DFT results

Task: estimate the DFT-r2SCAN result for Mg3MnAu6 [P2_1/m].
Answer: modulus of the Mn atomic spin moment with SO coupling 4.19 μ_B